DFT results

Within PET-MAD, on structures that it relaxed and DFT didn't, a (100) slab of IrRh<sub>5</sub>Se<sub>8</sub> [P2/m] (remark: on the Rh2IrSe4 side of (100)) is found to have a barrier to splitting gaseous H2 by a learned potential, which relaxed the structures of 0.00 eV.
A (100) slab of Mo<sub>2</sub>NaO<sub>5</sub> [C2/m] was studied in PET-MAD, on structures that it relaxed and DFT didn't (remark: on (100), next to Na and O), where its barrier to splitting gaseous H2 by a learned potential, which relaxed the structures equals 1.35 eV and its transition-state energy for splitting H2 by a learned potential, which relaxed the structures equals 1.35 eV.
Within PET-MAD, on structures that it relaxed and DFT didn't, a (010) slab of HgPtTe<sub>36</sub>Zn<sub>34</sub> [Cm] (remark: on the HgZn4PtTe6 side of (010), nearest to Pt) is found to have a barrier to splitting gaseous H2 by a learned potential, which relaxed the structures of 0.28 eV, a barrier to splitting adsorbed H2 by a learned potential, which relaxed the structures of 0.34 eV and a transition-state energy for splitting H2 by a learned potential, which relaxed the structures of 0.28 eV.
Within PET-MAD, on structures that it relaxed and DFT didn't, the (100) surface of Pd30Zn4As [Amm2] (remark: on the first side of (100)) is found to have a barrier to splitting gaseous H2 by a learned potential, which relaxed the structures of 0.00 eV.
Within PET-MAD, on structures that it relaxed and DFT didn't, a (010) slab of GaNbSi [Cmcm] (remark: on (010), next to Nb and Si) is found to have a barrier to splitting gaseous H2 by a learned potential, which relaxed the structures of 0.51 eV, a transition-state energy for splitting H2 by a learned potential, which relaxed the structures of 0.51 eV and an energy of H2's fragments side by side by a learned potential, which relaxed the structures of 0.28 eV.